| Formula | Space group | Case | Theory | Remark | Result | lab value |
|---|---|---|---|---|---|---|
| ordered Ge0.25Si0.75O2 | C2, monoclinic | - | LDA | - | volume per atom 14 Å³/atom | - |
| Tl3NbSe4 | I-43m | +2% biaxial strain in the (110) plane | PBE | - | volume per atom 33 Å³/atom | - |
| SrHg2As2 | P-3m1, trigonal | - | r2SCAN | - | DOS within ~0.2 eV of E_F 0.061 states/eV per atom | - |
| ZrSi5N8 | I-4, tetragonal | uniaxial [100] strain of +1.6%, laterally clamped | GFN1-xTB (tight binding) | - | strain energy E_s 2.194 meV atom⁻¹; uniaxial tensile stress (negative in compression) 3.944 GPa | - |
| HfTa2Mo3C6 | Pm, monoclinic | sheared by +1.8% between the [001] and [010] axes | PBEsol | - | average distance from each atom to its closest neighbor 2.158 angstrom; min. Ta–1NN distance 2.161 angstrom; longest Ta bond length in the first coordination shell 2.240 angstrom | - |
| WV3Se2Te6 | P3m1, trigonal | - | LAK | - | DOS within ~0.4 eV of E_F 0.270 states/eV per atom; spin polarization near E_F 23.63 %; largest on-site spin moment 1.388 μ_B | - |
| Ge2ZrSiO6 | Amm2, orthorhombic | - | PBE | - | formation energy per atom -2.2 eV atom⁻¹ | - |
| ordered Ge1.5Si0.5C | P3m1, trigonal | at 2 GPa | GFN1-xTB (tight binding) | - | DOS within ~0.2 eV of E_F 0.316 states/eV per atom | - |
| ThO2 | P42/mnm, tetragonal | - | LDA | - | formation energy per atom -4.1 eV atom⁻¹ | ThO2 (Fm-3m): formation enthalpy = -1230.5 kJ/mol (single crystal, 298 K) |
| CaTa2O6 | P42/mnm, tetragonal | - | PBE | - | hole effective mass (harmonic mean over directions) 2.649 mₑ | - |
| ordered Ta0.4Nb0.6P | Amm2, orthorhombic | - | PBE | - | formation energy per atom -1.0 eV atom⁻¹ | - |
| Co7Sn4 | P-6m2 | - | r2SCAN | doubtful: it includes the strain energy of another functional's geometry | formation energy per atom 0.2 eV atom⁻¹ | - |
| ZrTaNbN3 | C2/m | - | LDA | - | formation energy per atom -1.9 eV atom⁻¹ | - |
| Sr2CuTl2O6 | Cmce, orthorhombic | - | PBEsol | - | formation energy per atom -1.5 eV atom⁻¹ | - |
| NaKO | F-43m, cubic | - | GW (G₀W₀@PBE) | - | computed lowest direct band-gap energy E_dir 3.288 eV | - |
| Fe3BiO8 | R-3m | - | PBE | - | ρ_calc 5.584 g/cm³; average distance from each atom to its closest neighbor 1.928 angstrom; cell parameter a 5.621 angstrom; lattice constant c 16.45 angstrom; mean distance d_avg of the 6 nearest atoms from the Fe site 1.897 angstrom | - |